Relaxed structures from a DFT study of these cases:
- a 2-atom Nb cluster on bare wurtzite ZnO(10-10)
- a single Nb adatom on bare wurtzite ZnO(10-10)
- a 3-atom Nb cluster on bare wurtzite ZnO(10-10)
- a 4-atom Nb cluster on bare wurtzite ZnO(10-10)
- a 5-atom Nb cluster on bare wurtzite ZnO(10-10)
- a 6-atom Nb cluster on bare wurtzite ZnO(10-10)

They can include metastable forms and reference structures, such as a clean host or a free molecule. Learned potentials proposed many of the starting structures, and made any amorphous part.

A slab (Nb3O64Zn64, net moment 2.6 μB), relaxed in r2SCAN+rVV10 with the first 64 atoms held:
131
Lattice="12.9027 0 0 0 10.3924 0 0 0 27.8" pbc="T T F"
O 1.607 1.972 2
O 4.833 1.972 2
O 8.059 1.972 2
O 11.284 1.972 2
O 1.607 7.168 2
O 4.833 7.168 2
O 8.059 7.168 2
O 11.284 7.168 2
Zn 1.607 0.163 2.344
Zn 4.833 0.163 2.344
Zn 8.059 0.163 2.344
Zn 11.284 0.163 2.344
Zn 1.607 5.359 2.344
Zn 4.833 5.359 2.344
Zn 8.059 5.359 2.344
Zn 11.284 5.359 2.344
Zn 3.22 2.578 2.815
Zn 6.446 2.578 2.815
Zn 9.671 2.578 2.815
Zn 12.897 2.578 2.815
Zn 3.22 7.774 2.815
Zn 6.446 7.774 2.815
Zn 9.671 7.774 2.815
Zn 12.897 7.774 2.815
O 3.22 4.541 2.964
O 6.446 4.541 2.964
O 9.671 4.541 2.964
O 12.897 4.541 2.964
O 3.22 9.737 2.964
O 6.446 9.737 2.964
O 9.671 9.737 2.964
O 12.897 9.737 2.964
O 3.22 1.941 4.765
O 6.446 1.941 4.765
O 9.671 1.941 4.765
O 12.897 1.941 4.765
O 3.22 7.137 4.765
O 6.446 7.137 4.765
O 9.671 7.137 4.765
O 12.897 7.137 4.765
Zn 3.22 5.179 4.878
Zn 6.446 5.179 4.878
Zn 9.671 5.179 4.878
Zn 12.897 5.179 4.878
Zn 3.22 10.376 4.878
Zn 6.446 10.376 4.878
Zn 9.671 10.376 4.878
Zn 12.897 10.376 4.878
Zn 1.607 2.556 5.675
Zn 4.833 2.556 5.675
Zn 8.059 2.556 5.675
Zn 11.284 2.556 5.675
Zn 1.607 7.752 5.675
Zn 4.833 7.752 5.675
Zn 8.059 7.752 5.675
Zn 11.284 7.752 5.675
O 1.607 4.53 5.758
O 4.833 4.53 5.758
O 8.059 4.53 5.758
O 11.284 4.53 5.758
O 1.607 9.726 5.758
O 4.833 9.726 5.758
O 8.059 9.726 5.758
O 11.284 9.726 5.758
O 1.646 7.131 7.536
O 11.212 7.128 7.52
Zn 1.703 0.029 7.553
Zn 11.201 0.008 7.608
O 8.056 1.918 7.583
O 1.656 1.972 7.562
O 4.779 1.956 7.614
O 11.269 1.963 7.577
Zn 1.682 5.169 7.558
Zn 11.233 5.169 7.607
O 4.803 7.125 7.607
O 8.085 7.146 7.615
Zn 4.854 10.368 7.642
Zn 4.827 5.136 7.663
Zn 8.066 5.161 7.664
Zn 8.086 10.322 7.675
Zn 12.868 7.887 8.154
O 0 4.477 8.357
O 0.01 9.816 8.373
Zn 0.019 2.512 8.468
Zn 6.43 2.554 8.469
Zn 9.659 2.597 8.476
Zn 3.197 7.783 8.506
Zn 6.44 7.768 8.468
Zn 3.181 2.582 8.604
O 6.448 4.525 8.583
O 3.187 4.566 8.65
O 9.698 4.563 8.649
Zn 9.704 7.753 8.577
O 3.217 9.744 8.586
O 6.449 9.736 8.587
O 9.714 9.732 8.69
O 12.771 7.112 9.91
Zn 0.46 5.14 10.025
Zn 0.476 10.252 10.165
O 0.163 1.893 10.329
O 6.387 1.933 10.424
O 9.649 1.98 10.382
O 6.404 7.123 10.409
O 3.115 1.913 10.533
Zn 6.392 5.148 10.527
O 9.76 7.085 10.504
O 3.025 7.238 10.501
Zn 3.157 10.323 10.496
Zn 6.418 10.337 10.546
Zn 9.75 5.081 10.589
Zn 3.025 5.207 10.565
Zn 9.681 10.383 10.608
Zn 4.765 2.758 11.038
Zn 8.014 2.755 11.002
Zn 4.778 7.901 11.032
Zn 8.072 7.861 11.022
Zn 11.383 2.313 11.146
O 4.682 4.603 11.282
O 8.058 4.579 11.337
Nb 1.115 7.493 11.344
O 4.75 9.731 11.324
O 8.062 9.694 11.324
Zn 11.34 7.507 11.524
O 11.428 4.313 11.599
Zn 1.583 2.216 11.74
O 11.284 0.195 11.834
Nb 0.129 4.956 12.538
Nb 12.868 9.892 12.658
O 1.407 3.748 12.923
O 1.181 0.776 13.033
Zn 0.027 7.358 13.735

A slab (Nb3O64Zn64, net moment 2.8 μB), relaxed in PBEsol with the first 64 atoms held:
131
Lattice="12.9027 0 0 0 10.3924 0 0 0 27.8" pbc="T T F"
O 1.607 1.972 2
O 4.833 1.972 2
O 8.059 1.972 2
O 11.284 1.972 2
O 1.607 7.168 2
O 4.833 7.168 2
O 8.059 7.168 2
O 11.284 7.168 2
Zn 1.607 0.163 2.344
Zn 4.833 0.163 2.344
Zn 8.059 0.163 2.344
Zn 11.284 0.163 2.344
Zn 1.607 5.359 2.344
Zn 4.833 5.359 2.344
Zn 8.059 5.359 2.344
Zn 11.284 5.359 2.344
Zn 3.22 2.578 2.815
Zn 6.446 2.578 2.815
Zn 9.671 2.578 2.815
Zn 12.897 2.578 2.815
Zn 3.22 7.774 2.815
Zn 6.446 7.774 2.815
Zn 9.671 7.774 2.815
Zn 12.897 7.774 2.815
O 3.22 4.541 2.964
O 6.446 4.541 2.964
O 9.671 4.541 2.964
O 12.897 4.541 2.964
O 3.22 9.737 2.964
O 6.446 9.737 2.964
O 9.671 9.737 2.964
O 12.897 9.737 2.964
O 3.22 1.941 4.765
O 6.446 1.941 4.765
O 9.671 1.941 4.765
O 12.897 1.941 4.765
O 3.22 7.137 4.765
O 6.446 7.137 4.765
O 9.671 7.137 4.765
O 12.897 7.137 4.765
Zn 3.22 5.179 4.878
Zn 6.446 5.179 4.878
Zn 9.671 5.179 4.878
Zn 12.897 5.179 4.878
Zn 3.22 10.376 4.878
Zn 6.446 10.376 4.878
Zn 9.671 10.376 4.878
Zn 12.897 10.376 4.878
Zn 1.607 2.556 5.675
Zn 4.833 2.556 5.675
Zn 8.059 2.556 5.675
Zn 11.284 2.556 5.675
Zn 1.607 7.752 5.675
Zn 4.833 7.752 5.675
Zn 8.059 7.752 5.675
Zn 11.284 7.752 5.675
O 1.607 4.53 5.758
O 4.833 4.53 5.758
O 8.059 4.53 5.758
O 11.284 4.53 5.758
O 1.607 9.726 5.758
O 4.833 9.726 5.758
O 8.059 9.726 5.758
O 11.284 9.726 5.758
Zn 1.689 0.003 7.575
Zn 11.202 0.003 7.575
O 1.639 1.959 7.557
O 4.8 1.95 7.614
O 8.092 1.95 7.614
O 11.252 1.959 7.557
Zn 1.682 5.186 7.589
Zn 11.209 5.186 7.589
O 1.647 7.146 7.564
O 4.809 7.137 7.607
O 8.082 7.137 7.607
O 11.245 7.147 7.565
Zn 4.838 10.358 7.649
Zn 8.054 10.358 7.649
Zn 4.831 5.15 7.659
Zn 8.06 5.15 7.659
O 12.897 9.716 8.343
Zn 12.897 2.638 8.366
O 12.897 4.594 8.426
Zn 12.897 7.765 8.366
Zn 6.446 2.57 8.475
Zn 3.206 7.776 8.546
Zn 6.446 7.77 8.472
Zn 9.685 7.776 8.546
Zn 3.184 2.593 8.558
Zn 9.707 2.593 8.558
O 6.446 4.539 8.597
O 6.446 9.742 8.598
O 3.206 9.752 8.628
O 9.685 9.752 8.629
O 3.201 4.566 8.653
O 9.691 4.566 8.653
Zn 12.898 0.118 10.015
O 12.897 2.01 10.18
Zn 12.897 5.305 10.164
O 12.898 7.232 10.273
O 6.446 1.942 10.431
O 6.446 7.129 10.42
Zn 3.26 0.009 10.51
Zn 9.632 0.009 10.511
O 3.118 1.975 10.498
O 9.773 1.975 10.498
Zn 6.446 5.15 10.549
O 3.117 7.174 10.509
O 9.774 7.174 10.509
Zn 3.196 5.185 10.56
Zn 9.696 5.185 10.561
Zn 6.446 10.355 10.553
Zn 4.804 2.751 11.015
Zn 8.087 2.751 11.015
Zn 4.814 7.934 11.015
Zn 8.077 7.934 11.015
Zn 11.394 7.843 11.345
O 4.8 4.571 11.378
O 8.092 4.572 11.378
Zn 1.497 7.842 11.35
O 1.485 9.846 11.404
O 4.811 9.755 11.385
O 8.081 9.755 11.386
O 11.407 9.845 11.405
O 1.459 4.748 11.498
O 11.433 4.751 11.499
Zn 1.501 2.268 11.564
Zn 11.39 2.268 11.565
Nb 12.898 10.299 12.649
Nb 12.897 4.276 12.659
Nb 12.896 2.014 13.73

A slab (Nb3O64Zn64, net moment 1 μB), relaxed in rev-vdW-DF2 with the first 64 atoms held:
131
Lattice="12.9027 0 0 0 10.3924 0 0 0 27.8" pbc="T T F"
O 1.607 1.972 2
O 4.833 1.972 2
O 8.059 1.972 2
O 11.284 1.972 2
O 1.607 7.168 2
O 4.833 7.168 2
O 8.059 7.168 2
O 11.284 7.168 2
Zn 1.607 0.163 2.344
Zn 4.833 0.163 2.344
Zn 8.059 0.163 2.344
Zn 11.284 0.163 2.344
Zn 1.607 5.359 2.344
Zn 4.833 5.359 2.344
Zn 8.059 5.359 2.344
Zn 11.284 5.359 2.344
Zn 3.22 2.578 2.815
Zn 6.446 2.578 2.815
Zn 9.671 2.578 2.815
Zn 12.897 2.578 2.815
Zn 3.22 7.774 2.815
Zn 6.446 7.774 2.815
Zn 9.671 7.774 2.815
Zn 12.897 7.774 2.815
O 3.22 4.541 2.964
O 6.446 4.541 2.964
O 9.671 4.541 2.964
O 12.897 4.541 2.964
O 3.22 9.737 2.964
O 6.446 9.737 2.964
O 9.671 9.737 2.964
O 12.897 9.737 2.964
O 3.22 1.941 4.765
O 6.446 1.941 4.765
O 9.671 1.941 4.765
O 12.897 1.941 4.765
O 3.22 7.137 4.765
O 6.446 7.137 4.765
O 9.671 7.137 4.765
O 12.897 7.137 4.765
Zn 3.22 5.179 4.878
Zn 6.446 5.179 4.878
Zn 9.671 5.179 4.878
Zn 12.897 5.179 4.878
Zn 3.22 10.376 4.878
Zn 6.446 10.376 4.878
Zn 9.671 10.376 4.878
Zn 12.897 10.376 4.878
Zn 1.607 2.556 5.675
Zn 4.833 2.556 5.675
Zn 8.059 2.556 5.675
Zn 11.284 2.556 5.675
Zn 1.607 7.752 5.675
Zn 4.833 7.752 5.675
Zn 8.059 7.752 5.675
Zn 11.284 7.752 5.675
O 1.607 4.53 5.758
O 4.833 4.53 5.758
O 8.059 4.53 5.758
O 11.284 4.53 5.758
O 1.607 9.726 5.758
O 4.833 9.726 5.758
O 8.059 9.726 5.758
O 11.284 9.726 5.758
O 1.636 1.959 7.578
O 4.801 1.95 7.635
O 8.09 1.95 7.635
O 11.255 1.959 7.578
Zn 1.681 5.172 7.613
Zn 11.21 5.172 7.613
O 1.645 7.144 7.583
O 4.809 7.138 7.629
O 8.082 7.138 7.629
O 11.247 7.145 7.583
Zn 1.688 10.383 7.599
Zn 11.203 10.383 7.599
Zn 4.833 5.141 7.686
Zn 8.058 5.141 7.686
Zn 4.839 10.347 7.677
Zn 8.052 10.348 7.678
Zn 12.897 2.61 8.445
Zn 12.897 7.751 8.432
O 12.897 9.715 8.399
Zn 6.446 2.555 8.539
O 12.897 4.581 8.476
Zn 6.446 7.755 8.535
Zn 3.184 2.575 8.616
Zn 9.707 2.575 8.616
Zn 3.203 7.759 8.606
Zn 9.689 7.759 8.606
O 6.446 4.539 8.658
O 3.201 4.562 8.706
O 9.69 4.562 8.706
O 3.205 9.749 8.682
O 6.446 9.74 8.66
O 9.686 9.749 8.683
Zn 12.897 0.094 10.097
Zn 12.897 5.278 10.232
O 12.897 1.999 10.281
O 12.898 7.221 10.348
O 6.446 1.937 10.509
O 6.446 7.127 10.5
O 3.114 1.967 10.571
O 9.776 1.968 10.571
Zn 6.446 5.136 10.632
Zn 3.199 5.164 10.634
Zn 9.693 5.164 10.634
O 3.115 7.165 10.58
O 9.777 7.166 10.58
Zn 6.446 10.34 10.638
Zn 3.253 10.38 10.586
Zn 9.638 10.38 10.586
Zn 4.801 2.719 11.171
Zn 8.09 2.72 11.171
Zn 4.81 7.904 11.171
Zn 8.082 7.904 11.171
O 4.798 4.562 11.497
O 8.093 4.562 11.497
Zn 1.492 7.792 11.491
Zn 11.401 7.792 11.49
O 4.805 9.748 11.502
O 8.086 9.748 11.502
O 1.473 9.825 11.51
O 11.418 9.826 11.51
O 1.453 4.744 11.599
O 11.439 4.745 11.599
Zn 1.513 2.265 11.695
Zn 11.377 2.265 11.695
Nb 12.897 4.291 12.795
Nb 12.897 10.29 12.777
Nb 12.896 2.026 13.88

A slab (Nb3O64Zn64), relaxed in PBEsol with the first 64 atoms held:
131
Lattice="12.9027 0 0 0 10.3924 0 0 0 27.8" pbc="T T F"
O 1.607 1.972 2
O 4.833 1.972 2
O 8.059 1.972 2
O 11.284 1.972 2
O 1.607 7.168 2
O 4.833 7.168 2
O 8.059 7.168 2
O 11.284 7.168 2
Zn 1.607 0.163 2.344
Zn 4.833 0.163 2.344
Zn 8.059 0.163 2.344
Zn 11.284 0.163 2.344
Zn 1.607 5.359 2.344
Zn 4.833 5.359 2.344
Zn 8.059 5.359 2.344
Zn 11.284 5.359 2.344
Zn 3.22 2.578 2.815
Zn 6.446 2.578 2.815
Zn 9.671 2.578 2.815
Zn 12.897 2.578 2.815
Zn 3.22 7.774 2.815
Zn 6.446 7.774 2.815
Zn 9.671 7.774 2.815
Zn 12.897 7.774 2.815
O 3.22 4.541 2.964
O 6.446 4.541 2.964
O 9.671 4.541 2.964
O 12.897 4.541 2.964
O 3.22 9.737 2.964
O 6.446 9.737 2.964
O 9.671 9.737 2.964
O 12.897 9.737 2.964
O 3.22 1.941 4.765
O 6.446 1.941 4.765
O 9.671 1.941 4.765
O 12.897 1.941 4.765
O 3.22 7.137 4.765
O 6.446 7.137 4.765
O 9.671 7.137 4.765
O 12.897 7.137 4.765
Zn 3.22 5.179 4.878
Zn 6.446 5.179 4.878
Zn 9.671 5.179 4.878
Zn 12.897 5.179 4.878
Zn 3.22 10.376 4.878
Zn 6.446 10.376 4.878
Zn 9.671 10.376 4.878
Zn 12.897 10.376 4.878
Zn 1.607 2.556 5.675
Zn 4.833 2.556 5.675
Zn 8.059 2.556 5.675
Zn 11.284 2.556 5.675
Zn 1.607 7.752 5.675
Zn 4.833 7.752 5.675
Zn 8.059 7.752 5.675
Zn 11.284 7.752 5.675
O 1.607 4.53 5.758
O 4.833 4.53 5.758
O 8.059 4.53 5.758
O 11.284 4.53 5.758
O 1.607 9.726 5.758
O 4.833 9.726 5.758
O 8.059 9.726 5.758
O 11.284 9.726 5.758
O 1.493 1.887 7.538
O 4.949 1.887 7.537
O 8.023 1.973 7.633
O 11.321 1.973 7.634
Zn 1.523 5.215 7.587
Zn 4.916 5.215 7.587
O 8.021 7.148 7.612
O 11.321 7.148 7.612
O 1.573 7.173 7.587
O 4.866 7.173 7.587
Zn 1.508 10.313 7.592
Zn 4.931 10.313 7.592
Zn 8.073 10.38 7.643
Zn 11.27 10.38 7.643
Zn 8.05 5.16 7.662
Zn 11.293 5.16 7.662
Zn 3.221 2.461 8.068
O 3.22 4.456 8.21
Zn 3.22 7.739 8.44
Zn 9.671 7.788 8.445
O 3.22 9.705 8.393
Zn 9.672 2.597 8.486
Zn 0.025 2.617 8.606
Zn 6.417 2.617 8.605
O 9.671 4.566 8.598
Zn 0.011 7.782 8.594
Zn 6.429 7.781 8.593
O 6.467 9.758 8.639
O 9.671 9.762 8.61
O 12.876 9.759 8.639
O 0.025 4.591 8.673
O 6.415 4.592 8.673
Zn 3.214 0.213 10.033
Zn 3.217 4.148 10.036
O 3.22 2.149 10.103
O 3.219 6.974 10.235
O 9.671 7.156 10.396
Zn 6.491 0.077 10.49
Zn 12.85 0.079 10.491
O 9.672 2.001 10.455
Zn 9.671 5.178 10.549
Zn 9.67 0.025 10.555
O 0.141 2.04 10.581
O 6.302 2.039 10.58
Zn 0.059 5.231 10.598
Zn 6.38 5.231 10.597
O 0.068 7.238 10.558
O 6.371 7.238 10.558
Zn 8.017 2.802 11.036
Zn 11.328 2.801 11.036
Zn 8.084 7.995 11.006
Zn 11.259 7.997 11.005
O 1.736 9.992 11.301
O 4.701 10 11.302
O 1.793 4.591 11.443
O 4.646 4.59 11.441
O 8.016 4.628 11.376
O 11.326 4.627 11.377
O 8.032 9.813 11.395
O 11.309 9.814 11.396
Zn 1.812 2.425 11.631
Zn 4.63 2.424 11.622
Nb 3.221 6.02 11.757
Zn 1.263 7.957 11.927
Zn 5.179 7.959 11.931
Nb 3.219 9.802 12.594
Nb 3.221 7.718 13.687

A slab (Nb4O64Zn64, net moment 1.1 μB), relaxed in r2SCAN+rVV10 with the first 64 atoms held:
132
Lattice="12.9027 0 0 0 10.3924 0 0 0 27.8" pbc="T T F"
O 1.607 1.972 2
O 4.833 1.972 2
O 8.059 1.972 2
O 11.284 1.972 2
O 1.607 7.168 2
O 4.833 7.168 2
O 8.059 7.168 2
O 11.284 7.168 2
Zn 1.607 0.163 2.344
Zn 4.833 0.163 2.344
Zn 8.059 0.163 2.344
Zn 11.284 0.163 2.344
Zn 1.607 5.359 2.344
Zn 4.833 5.359 2.344
Zn 8.059 5.359 2.344
Zn 11.284 5.359 2.344
Zn 3.22 2.578 2.815
Zn 6.446 2.578 2.815
Zn 9.671 2.578 2.815
Zn 12.897 2.578 2.815
Zn 3.22 7.774 2.815
Zn 6.446 7.774 2.815
Zn 9.671 7.774 2.815
Zn 12.897 7.774 2.815
O 3.22 4.541 2.964
O 6.446 4.541 2.964
O 9.671 4.541 2.964
O 12.897 4.541 2.964
O 3.22 9.737 2.964
O 6.446 9.737 2.964
O 9.671 9.737 2.964
O 12.897 9.737 2.964
O 3.22 1.941 4.765
O 6.446 1.941 4.765
O 9.671 1.941 4.765
O 12.897 1.941 4.765
O 3.22 7.137 4.765
O 6.446 7.137 4.765
O 9.671 7.137 4.765
O 12.897 7.137 4.765
Zn 3.22 5.179 4.878
Zn 6.446 5.179 4.878
Zn 9.671 5.179 4.878
Zn 12.897 5.179 4.878
Zn 3.22 10.376 4.878
Zn 6.446 10.376 4.878
Zn 9.671 10.376 4.878
Zn 12.897 10.376 4.878
Zn 1.607 2.556 5.675
Zn 4.833 2.556 5.675
Zn 8.059 2.556 5.675
Zn 11.284 2.556 5.675
Zn 1.607 7.752 5.675
Zn 4.833 7.752 5.675
Zn 8.059 7.752 5.675
Zn 11.284 7.752 5.675
O 1.607 4.53 5.758
O 4.833 4.53 5.758
O 8.059 4.53 5.758
O 11.284 4.53 5.758
O 1.607 9.726 5.758
O 4.833 9.726 5.758
O 8.059 9.726 5.758
O 11.284 9.726 5.758
O 1.625 7.135 7.533
O 11.266 7.135 7.533
O 1.624 1.934 7.569
O 4.822 1.934 7.587
O 8.07 1.934 7.587
O 11.268 1.934 7.569
Zn 1.641 5.166 7.607
Zn 11.251 5.166 7.607
O 4.838 7.119 7.56
O 8.054 7.119 7.559
Zn 4.839 10.346 7.648
Zn 8.054 10.346 7.648
Zn 1.63 10.365 7.622
Zn 11.262 10.365 7.621
Zn 4.821 5.141 7.657
Zn 8.071 5.141 7.657
Zn 12.897 7.884 8.29
O 12.897 4.45 8.426
Zn 3.226 7.799 8.415
Zn 9.666 7.798 8.415
Zn 12.898 2.485 8.458
Zn 3.215 2.573 8.487
Zn 6.446 2.582 8.453
Zn 9.678 2.573 8.487
Zn 6.446 7.751 8.46
O 3.192 4.535 8.625
O 6.446 4.542 8.585
O 9.7 4.535 8.625
O 6.446 9.721 8.586
O 3.206 9.762 8.612
O 9.686 9.762 8.612
O 12.897 9.829 8.602
O 12.896 7.122 10.058
Zn 12.895 5.175 10.178
O 3.256 7.145 10.285
O 9.634 7.145 10.286
O 6.446 1.932 10.381
O 6.445 7.137 10.398
O 3.132 1.967 10.451
O 9.758 1.966 10.45
O 12.897 1.993 10.452
Zn 3.215 5.2 10.547
Zn 6.446 5.164 10.54
Zn 9.677 5.201 10.549
Zn 3.187 10.373 10.528
Zn 6.446 10.356 10.531
Zn 9.704 10.372 10.528
Zn 12.898 10.388 10.51
Zn 4.822 2.727 10.995
Zn 8.069 2.728 10.995
Zn 4.827 7.97 10.99
Zn 8.063 7.97 10.991
Zn 1.584 2.899 11.082
Zn 11.306 2.898 11.079
Zn 1.589 7.635 11.089
Zn 11.301 7.637 11.089
O 4.809 4.543 11.349
O 8.082 4.544 11.35
O 4.803 9.784 11.364
O 8.088 9.784 11.364
O 1.467 4.755 11.465
O 11.423 4.753 11.467
O 1.572 9.707 11.496
O 11.32 9.708 11.497
Nb 12.896 6.275 12.786
Nb 1.192 8.828 13.338
Nb 11.705 8.828 13.338
Nb 12.898 7.055 15.002

A slab (Nb4O64Zn64, net moment 1.1 μB), relaxed in r2SCAN+rVV10 with the first 64 atoms held:
132
Lattice="12.9027 0 0 0 10.3924 0 0 0 27.8" pbc="T T F"
O 1.607 1.972 2
O 4.833 1.972 2
O 8.059 1.972 2
O 11.284 1.972 2
O 1.607 7.168 2
O 4.833 7.168 2
O 8.059 7.168 2
O 11.284 7.168 2
Zn 1.607 0.163 2.344
Zn 4.833 0.163 2.344
Zn 8.059 0.163 2.344
Zn 11.284 0.163 2.344
Zn 1.607 5.359 2.344
Zn 4.833 5.359 2.344
Zn 8.059 5.359 2.344
Zn 11.284 5.359 2.344
Zn 3.22 2.578 2.815
Zn 6.446 2.578 2.815
Zn 9.671 2.578 2.815
Zn 12.897 2.578 2.815
Zn 3.22 7.774 2.815
Zn 6.446 7.774 2.815
Zn 9.671 7.774 2.815
Zn 12.897 7.774 2.815
O 3.22 4.541 2.964
O 6.446 4.541 2.964
O 9.671 4.541 2.964
O 12.897 4.541 2.964
O 3.22 9.737 2.964
O 6.446 9.737 2.964
O 9.671 9.737 2.964
O 12.897 9.737 2.964
O 3.22 1.941 4.765
O 6.446 1.941 4.765
O 9.671 1.941 4.765
O 12.897 1.941 4.765
O 3.22 7.137 4.765
O 6.446 7.137 4.765
O 9.671 7.137 4.765
O 12.897 7.137 4.765
Zn 3.22 5.179 4.878
Zn 6.446 5.179 4.878
Zn 9.671 5.179 4.878
Zn 12.897 5.179 4.878
Zn 3.22 10.376 4.878
Zn 6.446 10.376 4.878
Zn 9.671 10.376 4.878
Zn 12.897 10.376 4.878
Zn 1.607 2.556 5.675
Zn 4.833 2.556 5.675
Zn 8.059 2.556 5.675
Zn 11.284 2.556 5.675
Zn 1.607 7.752 5.675
Zn 4.833 7.752 5.675
Zn 8.059 7.752 5.675
Zn 11.284 7.752 5.675
O 1.607 4.53 5.758
O 4.833 4.53 5.758
O 8.059 4.53 5.758
O 11.284 4.53 5.758
O 1.607 9.726 5.758
O 4.833 9.726 5.758
O 8.059 9.726 5.758
O 11.284 9.726 5.758
O 1.621 7.119 7.531
O 11.271 7.119 7.531
O 4.83 1.921 7.58
O 8.063 1.921 7.58
O 1.609 1.963 7.577
O 11.283 1.963 7.576
Zn 4.83 5.141 7.643
Zn 8.062 5.141 7.643
Zn 1.607 5.155 7.627
Zn 11.285 5.155 7.627
O 4.834 7.114 7.557
O 8.058 7.115 7.557
Zn 1.644 10.387 7.606
Zn 11.248 10.387 7.606
Zn 4.833 10.332 7.657
Zn 8.059 10.332 7.657
Zn 12.898 7.87 8.314
Zn 6.447 2.579 8.449
Zn 3.214 7.812 8.394
Zn 9.678 7.811 8.394
Zn 3.227 2.54 8.482
Zn 9.665 2.54 8.484
Zn 12.897 2.559 8.463
Zn 6.445 7.73 8.455
O 12.897 9.831 8.502
O 3.199 4.509 8.591
O 6.446 4.54 8.594
O 9.693 4.509 8.591
O 12.897 4.525 8.609
O 6.446 9.698 8.579
O 3.196 9.766 8.623
O 9.697 9.765 8.622
O 12.898 7.265 10.125
O 3.312 7.121 10.256
O 9.579 7.12 10.255
O 3.144 1.921 10.442
O 6.447 1.92 10.37
O 9.747 1.919 10.442
O 12.897 1.967 10.435
Zn 12.898 5.355 10.379
O 6.444 7.098 10.398
Zn 12.899 10.348 10.38
Zn 3.318 5.179 10.452
Zn 9.574 5.178 10.451
Zn 6.446 10.35 10.508
Zn 6.446 5.126 10.559
Zn 3.109 10.313 10.592
Zn 9.784 10.312 10.592
Zn 4.82 2.672 11.014
Zn 8.072 2.673 11.016
Zn 1.588 2.819 11.043
Zn 11.303 2.816 11.05
Zn 4.859 7.985 10.983
Zn 8.031 7.984 10.98
Zn 1.73 7.644 11.163
Zn 11.163 7.641 11.161
O 4.796 9.793 11.339
O 8.096 9.791 11.339
O 4.819 4.492 11.383
O 8.073 4.494 11.384
O 1.594 4.679 11.476
O 11.298 4.678 11.474
O 1.472 9.626 11.473
O 11.421 9.623 11.472
Nb 12.896 8.536 12.788
Nb 1.186 5.901 13.178
Nb 11.698 5.897 13.177
Nb 12.893 7.447 14.963

A slab (Nb4O64Zn64, net moment 2 μB), relaxed in r2SCAN+rVV10 with the first 64 atoms held:
132
Lattice="12.9027 0 0 0 10.3924 0 0 0 27.8" pbc="T T F"
O 1.607 1.972 2
O 4.833 1.972 2
O 8.059 1.972 2
O 11.284 1.972 2
O 1.607 7.168 2
O 4.833 7.168 2
O 8.059 7.168 2
O 11.284 7.168 2
Zn 1.607 0.163 2.344
Zn 4.833 0.163 2.344
Zn 8.059 0.163 2.344
Zn 11.284 0.163 2.344
Zn 1.607 5.359 2.344
Zn 4.833 5.359 2.344
Zn 8.059 5.359 2.344
Zn 11.284 5.359 2.344
Zn 3.22 2.578 2.815
Zn 6.446 2.578 2.815
Zn 9.671 2.578 2.815
Zn 12.897 2.578 2.815
Zn 3.22 7.774 2.815
Zn 6.446 7.774 2.815
Zn 9.671 7.774 2.815
Zn 12.897 7.774 2.815
O 3.22 4.541 2.964
O 6.446 4.541 2.964
O 9.671 4.541 2.964
O 12.897 4.541 2.964
O 3.22 9.737 2.964
O 6.446 9.737 2.964
O 9.671 9.737 2.964
O 12.897 9.737 2.964
O 3.22 1.941 4.765
O 6.446 1.941 4.765
O 9.671 1.941 4.765
O 12.897 1.941 4.765
O 3.22 7.137 4.765
O 6.446 7.137 4.765
O 9.671 7.137 4.765
O 12.897 7.137 4.765
Zn 3.22 5.179 4.878
Zn 6.446 5.179 4.878
Zn 9.671 5.179 4.878
Zn 12.897 5.179 4.878
Zn 3.22 10.376 4.878
Zn 6.446 10.376 4.878
Zn 9.671 10.376 4.878
Zn 12.897 10.376 4.878
Zn 1.607 2.556 5.675
Zn 4.833 2.556 5.675
Zn 8.059 2.556 5.675
Zn 11.284 2.556 5.675
Zn 1.607 7.752 5.675
Zn 4.833 7.752 5.675
Zn 8.059 7.752 5.675
Zn 11.284 7.752 5.675
O 1.607 4.53 5.758
O 4.833 4.53 5.758
O 8.059 4.53 5.758
O 11.284 4.53 5.758
O 1.607 9.726 5.758
O 4.833 9.726 5.758
O 8.059 9.726 5.758
O 11.284 9.726 5.758
O 1.637 1.943 7.537
O 11.254 1.946 7.54
O 1.632 7.138 7.548
O 11.263 7.141 7.548
O 4.804 1.954 7.599
O 8.084 1.958 7.597
Zn 1.663 5.181 7.596
Zn 11.233 5.185 7.593
O 4.814 7.136 7.6
O 8.094 7.142 7.604
Zn 1.653 10.377 7.599
Zn 4.837 10.362 7.639
Zn 8.037 10.366 7.63
Zn 11.233 10.379 7.598
Zn 4.827 5.152 7.661
Zn 8.068 5.16 7.66
Zn 12.899 2.575 8.407
O 12.899 4.538 8.398
Zn 12.898 7.789 8.4
O 12.894 9.733 8.391
Zn 3.171 2.583 8.54
Zn 6.444 2.569 8.469
Zn 9.716 2.604 8.527
Zn 3.187 7.752 8.544
Zn 6.454 7.774 8.464
O 9.652 9.725 8.535
O 6.448 4.537 8.573
O 3.201 4.556 8.623
O 9.694 4.573 8.625
Zn 9.723 7.75 8.57
O 3.223 9.725 8.559
O 6.441 9.744 8.576
Zn 12.885 0.047 10.182
O 0.004 1.973 10.21
Zn 12.879 5.224 10.154
O 12.898 7.141 10.235
Zn 9.557 0.018 10.384
O 3.145 1.949 10.444
O 6.448 1.933 10.41
O 9.741 1.982 10.431
O 6.464 7.141 10.4
Zn 3.276 10.365 10.439
Zn 3.172 5.151 10.549
Zn 6.45 5.162 10.523
O 3.103 7.136 10.477
O 9.843 7.149 10.509
Zn 6.438 10.337 10.541
Zn 9.735 5.171 10.557
Zn 4.799 2.73 11.005
Zn 8.086 2.753 11.003
Zn 4.793 7.881 11.003
Zn 8.143 7.882 11.006
O 11.275 9.802 11.12
O 1.545 9.778 11.194
O 4.808 4.557 11.324
O 8.095 4.578 11.331
O 4.812 9.711 11.338
O 8.069 9.715 11.339
O 11.425 4.544 11.419
Zn 1.45 7.728 11.422
Zn 11.376 2.266 11.543
O 1.469 4.648 11.451
Zn 11.522 7.776 11.503
Zn 1.526 2.153 11.575
Nb 0.02 4.218 12.663
Nb 1.012 9.943 13.143
Nb 11.5 10.18 13.071
Nb 0.06 1.887 13.783
